First-principles data

At the r²SCAN level, a neutral P-on-In antisite (next to 1 N) in In4NP3 (Pmm2) (32-atom cell, from the pure elements) shows an energy of formation of 1.8 eV.
According to r²SCAN, a neutral interstitial hydrogen atom in TiSiO4 (F-43m, No. 216) (24-atom cell) has a total magnetic moment per cell of 1 μ_B.
According to r²SCAN, Pt2Ag6Mn (Immm, No. 71) (remark: doubtful: it includes the strain energy of another functional's geometry) has a formation enthalpy of -0.1 eV atom⁻¹.
At the MS0 level, GaHgSbTe(11-20) (R3m, No. 160) (4.4 Å film) shows an electron affinity (EA) of 3.9 eV.
According to r²SCAN, 4Hb-TaS2 has an electronic density of states near the Fermi level (within about 0.4 eV) of 0.505 states/eV per atom.
At the BEEF-vdW level, Cu2MgGeSe4(100) (I-42m, No. 121) (8.6 Å film) (remark: doubtful: it includes the strain energy of another functional's geometry) shows a surface energy of 0.8 J/m2.
According to GAM, Zr2Sb (I4/mmm, No. 139) has an electronic density of states near the Fermi level (within about 0.4 eV) of 0.720 states/eV per atom.
At the r2SCAN+D3(BJ) level, a nitrogen dopant on a sulfur site (site 2 of 4) in SnTiZr2S8 (P2/m, No. 10) (1 in 16) shows a ΔE_sub of 2.0 eV.